DFT results

Calculations on the reaction O-H* + InMe3 → O-InMe2* + CH4 (InMe3 = trimethylindium) at a full inhibitor layer of aniline (bound by aniline + OH* → C6H6N* + H2O; 4.5 per nm²) on amorphous Al2O3 with 7.2 OH per nm² (1.11 nm² cell, gas at 10 Pa) with transition-state theory on rev-vdW-DF2//r2SCAN+rVV10 (remark: not checked against measurements; one patch of a glass that a learned potential made; the slab has a lower form; with estimated vibrations) yield a log10(net TOF / s⁻¹) at 150 °C, without competing reactions of -17.8, a log10(net TOF / s⁻¹) at 250 °C, without competing reactions of -15.1 and a log10(net TOF / s⁻¹) at 350 °C, without competing reactions of -13.1.
Calculations on the reaction C4H7O* → C3H7* + CO* at a full inhibitor layer of butanoic acid (bound by nPrCOOH → C4H7O* + O* + ½ H2; 4.0 per nm²) on clean (110) facet of W (in-plane cell area 1.48 nm²) with transition-state theory on optB88-vdW//r2SCAN+rVV10 (remark: r2SCAN+rVV10 missed its lab check on layers' densities and losses; faster ways of decomposing weren't searched; the product can fall back, so it assumes a further step that takes 1 s; the products may lie far above their lowest places; with estimated vibrations) yield a log10(net TOF / s⁻¹) at 150 °C, without competing reactions of -19.1 and a log10(net TOF / s⁻¹) at 250 °C, without competing reactions of -15.5.